Computed values

BaPrCuTe3 (space group No. 63) / HSE06 (remark: 4f levels left out) / calculated energy band gap 1.13 eV
ordered MgSe0.5S0.5 (space group No. 122) / HSE06 / calculated energy band gap 3.96 eV